Ba3In2(PO4)4 [P21/c], hole-type charge carriers; r2SCAN + SOC (remark: The holes are so heavy that they may hop rather than move in bands, which the calculation assumes); S at carrier concentration 1e+18 cm⁻³ and T = 900 K 819 μV/K; S at carrier concentration 1e+19 cm⁻³ and T = 900 K 621 μV/K; S at carrier concentration 1e+20 cm⁻³ and T = 900 K 423 μV/K; S at carrier concentration 1e+21 cm⁻³ and T = 900 K 225 μV/K
RbSm2CuS4 [Cmcm], 600 K; DFT (r2SCAN); phononic part of the thermal conductivity for heat flow along the crystallographic a axis 1.8 W/(m·K); lattice thermal conductivity along the b axis 1.0 W/(m·K); lattice thermal conductivity along [001] 1.1 W/(m·K)
Ca4Bi6O13 [Amm2]; DFT (r2SCAN); largest electro-optic tensor element r_ij 5.86 pm/V; max. electro-optic FOM (n³r) 68.1 pm/V; highest n³r normalized by the relative permittivity in the field direction 1.65 pm/V
Gd3ZnAlS7 [P63], 600 K; DFT (r2SCAN); lattice thermal conductivity along the a axis within a single 100 nm grain 0.64 W/(m·K); lattice thermal conductivity along the b axis within a single 100 nm grain 0.64 W/(m·K); phonon thermal conductivity in the c direction inside one 100 nm grain 0.98 W/(m·K)
Ti3Cu4 [I4/mmm]; DFT (r2SCAN); pressure coefficient dω/dp of the highest optical phonon 3.2 cm-1/GPa; mode gamma of the highest-energy phonon 1.46; minimum Grüneisen coefficient of vibrational modes with wavenumbers of at least 50 cm-1 1.2; volumetric elastic modulus 148 GPa
iron oxyfluoride [Pmn21], 600 K; r2SCAN+U; phononic part of the thermal conductivity for heat flow along the crystallographic a axis 4.8 W/(m·K); lattice thermal conductivity along the b axis 2.9 W/(m·K); lattice thermal conductivity along [001] 3.5 W/(m·K)
BiIrS [P213], at 600 K; DFT (r2SCAN); frequency below which phonons contribute 50% of κ_L in 100 nm grains 61 cm-1; frequency below which phonons contribute 90% of κ_L in 100 nm grains 98 cm-1
Nb2FePtSn2 [I-42d]; DFT (r2SCAN); elastic constant C11 278 GPa; elastic constant C12 123 GPa; elastic constant C13 115 GPa; elastic constant C33 280 GPa; elastic constant C44 71.5 GPa; elastic constant C66 60.7 GPa